DFT results

r²SCAN+rVV10 gives a single Ta adatom at a densely packed step edge of Pt(100) (remark: this method missed its lab check on barriers; the adatom is metastable, as it's lower once it enters or rearranges the surface; the program warned about an electronic state) a hopping activation energy on the upper side of the step, on the terrace of 2.157 eV, a downhill hopping barrier across the step, from the upper edge of 2.348 eV, an E_ES (hopping), descent saddle relative to terrace saddle of 0.544 eV, a step-down diffusion barrier via atomic exchange, relative to the upper-edge site of 0.177 eV and an additional step-edge barrier for exchange descent, taken as descent saddle energy minus terrace saddle energy of -1.627 eV.
RPBE gives a single Mg adatom at an A step (with a square microfacet) of Ni(111) (remark: the same calculation in r2SCAN+rVV10 missed its lab check on barriers) a hopping activation energy on the upper side of the step, on the terrace of 0.031 eV, an E_a for hopping along the step foot of 0.158 eV, a downhill hopping barrier across the step, from the upper edge of 0.484 eV, an E_ES (hopping), descent saddle relative to terrace saddle of 0.453 eV, a step-down diffusion barrier via atomic exchange, relative to the upper-edge site of 0.744 eV and an additional step-edge barrier for exchange descent, taken as descent saddle energy minus terrace saddle energy of 0.714 eV.
RPBE predicts that a lone aluminum adatom at an A step on Al(111) whose edge has bismuth in every second site (remark: the same calculation in r2SCAN+rVV10 missed its lab check on barriers; the adatom is metastable, as it's lower once it enters or rearranges the surface; the added element's arrangement is assumed) has a hopping activation energy on the upper side of the step, on the terrace of 0.065 eV, an E_a for hopping along the step foot of 0.184 eV, a downhill hopping barrier across the step, from the upper edge of 0.482 eV, an E_ES (hopping), descent saddle relative to terrace saddle of 0.564 eV, a step-down diffusion barrier via atomic exchange, relative to the upper-edge site of 0.024 eV and an additional step-edge barrier for exchange descent, taken as descent saddle energy minus terrace saddle energy of 0.106 eV.
RPBE predicts that an isolated Ni adatom at the A step of stepped Cu(111) (square microfacet) (remark: the same calculation in r2SCAN+rVV10 missed its lab check on barriers) has a hopping activation energy on the upper side of the step, on the terrace of 0.056 eV, an E_a for hopping along the step foot of 0.418 eV, a downhill hopping barrier across the step, from the upper edge of 0.675 eV, an E_ES (hopping), descent saddle relative to terrace saddle of 0.590 eV, a step-down diffusion barrier via atomic exchange, relative to the upper-edge site of 0.250 eV and an additional step-edge barrier for exchange descent, taken as descent saddle energy minus terrace saddle energy of 0.165 eV.
r²SCAN+rVV10 gives an isolated Cr adatom at the A step of stepped Rh(111) (square microfacet) (remark: this method missed its lab check on barriers; the slab's magnetism may be an artefact) a hopping activation energy on the upper side of the step, on the terrace of 0.101 eV, an E_a for hopping along the step foot of 0.415 eV, a downhill hopping barrier across the step, from the upper edge of 0.459 eV, an E_ES (hopping), descent saddle relative to terrace saddle of 0.546 eV, a step-down diffusion barrier via atomic exchange, relative to the upper-edge site of 0.539 eV and an additional step-edge barrier for exchange descent, taken as descent saddle energy minus terrace saddle energy of 0.626 eV.
r²SCAN+rVV10 predicts that Au/Zn(0001) (single adatom, B step, triangular microfacet) (remark: this method missed its lab check on barriers; the adatom is metastable, as it's lower once it enters or rearranges the surface) has a hopping activation energy on the upper side of the step, on the terrace of 0.033 eV, an E_a for hopping along the step foot of 0.369 eV, a downhill hopping barrier across the step, from the upper edge of 0.057 eV, an E_ES (hopping), descent saddle relative to terrace saddle of -0.179 eV, a step-down diffusion barrier via atomic exchange, relative to the upper-edge site of 0.029 eV and an additional step-edge barrier for exchange descent, taken as descent saddle energy minus terrace saddle energy of -0.207 eV.
PBEsol gives a single Ni adatom at an A step (with a square microfacet) of Ir(111) (remark: the same calculation in r2SCAN+rVV10 missed its lab check on barriers; functionals disagree on its spin) a hopping activation energy on the upper side of the step, on the terrace of 0.213 eV, an E_a for hopping along the step foot of 0.876 eV, a downhill hopping barrier across the step, from the upper edge of 0.447 eV, an E_ES (hopping), descent saddle relative to terrace saddle of 0.119 eV, a step-down diffusion barrier via atomic exchange, relative to the upper-edge site of 1.085 eV and an additional step-edge barrier for exchange descent, taken as descent saddle energy minus terrace saddle energy of 0.758 eV.
r²SCAN+rVV10 predicts that a single Mn adatom at a densely packed step edge of Ta(110) (remark: this method missed its lab check on barriers; functionals disagree on its spin; the slab's magnetism may be an artefact) has a hopping activation energy on the upper side of the step, on the terrace of 0.287 eV, an E_a for hopping along the step foot of 0.295 eV, a downhill hopping barrier across the step, from the upper edge of 0.864 eV, an E_ES (hopping), descent saddle relative to terrace saddle of 0.645 eV, a step-down diffusion barrier via atomic exchange, relative to the upper-edge site of 0.821 eV and an additional step-edge barrier for exchange descent, taken as descent saddle energy minus terrace saddle energy of 0.602 eV.
r²SCAN+rVV10 gives a single Pd adatom at an A step (with a square microfacet) of Au(111) (remark: this method missed its lab check on barriers) a hopping activation energy on the upper side of the step, on the terrace of 0.149 eV, an E_a for hopping along the step foot of 0.592 eV, a downhill hopping barrier across the step, from the upper edge of 0.587 eV, an E_ES (hopping), descent saddle relative to terrace saddle of 0.373 eV, a step-down diffusion barrier via atomic exchange, relative to the upper-edge site of 0.170 eV and an additional step-edge barrier for exchange descent, taken as descent saddle energy minus terrace saddle energy of -0.044 eV.
RPBE gives a single Ag adatom at a densely packed step edge of Nb(110) (remark: the same calculation in r2SCAN+rVV10 missed its lab check on barriers; the slab's magnetism may be an artefact) a hopping activation energy on the upper side of the step, on the terrace of 0.216 eV, an E_a for hopping along the step foot of 0.212 eV, a downhill hopping barrier across the step, from the upper edge of 0.369 eV, an E_ES (hopping), descent saddle relative to terrace saddle of 0.265 eV, a step-down diffusion barrier via atomic exchange, relative to the upper-edge site of 1.051 eV and an additional step-edge barrier for exchange descent, taken as descent saddle energy minus terrace saddle energy of 0.946 eV.
r²SCAN+rVV10 predicts that Sn/Ru(0001) (single adatom, B step, triangular microfacet) (remark: this method missed its lab check on barriers; the program warned about an electronic state; the slab's magnetism may be an artefact) has a hopping activation energy on the upper side of the step, on the terrace of 0.139 eV, a downhill hopping barrier across the step, from the upper edge of 0.537 eV, an E_ES (hopping), descent saddle relative to terrace saddle of 0.553 eV, a step-down diffusion barrier via atomic exchange, relative to the upper-edge site of 0.689 eV and an additional step-edge barrier for exchange descent, taken as descent saddle energy minus terrace saddle energy of 0.705 eV.
RPBE gives an isolated Ag adatom at the A step of stepped Pd(111) (square microfacet) (remark: the same calculation in r2SCAN+rVV10 missed its lab check on barriers; the slab's magnetism may be an artefact) a hopping activation energy on the upper side of the step, on the terrace of 0.071 eV, an E_a for hopping along the step foot of 0.243 eV, a downhill hopping barrier across the step, from the upper edge of 0.326 eV, an E_ES (hopping), descent saddle relative to terrace saddle of 0.268 eV, a step-down diffusion barrier via atomic exchange, relative to the upper-edge site of 0.607 eV and an additional step-edge barrier for exchange descent, taken as descent saddle energy minus terrace saddle energy of 0.549 eV.